Simulation summary

Crystal, Symmetry, Method, Spin splitting of the valence band [meV], k-linear spin-splitting coefficient of the valence band [eV Å], Conduction-band spin splitting Δc [meV], Conduction-band spin-splitting coefficient α [eV Å]
cinnabar (HgS), P3221, r²SCAN + SOC, 54, 0.51, 2, 0.16